First-principles data

luzonite Ga0.75Al0.25As (P-43m, no. 215), substitutional phosphorus impurity at the aluminum site, an ordered alloy
functional: r2SCAN
shortest P–As separation, defect charge 0: 2.36 Å
off-center displacement of P (charge state 0): 1.29 Å
shortest P–As separation, defect charge -1: 2.38 Å
off-center displacement of P (charge state -1): 1.10 Å